Calculated properties

DFT-r2SCAN run on HfCoGa2 in I4mm finished: shear elastic modulus = 82 GPa, Young's modulus = 209 GPa
DFT-r2SCAN run on Cu2MgIn2S5 in Cm finished: shear elastic modulus = 25 GPa, Young's modulus = 67 GPa